1. amorphous InGaZnO4 generated with a cooling rate of 270 K/ps, 24 In atoms, defect-free, quenched sample 7: r²SCAN (remark: not checked against measurements; a learned potential made the glass) In 1s XPS binding energy shift from the all-In average (initial-state approximation, mean of the 9 sites coordinated to 5 O) 0.17 eV, In 1s XPS binding energy shift from the all-In average (initial-state approximation, mean of the 13 sites coordinated to 6 O) -0.13 eV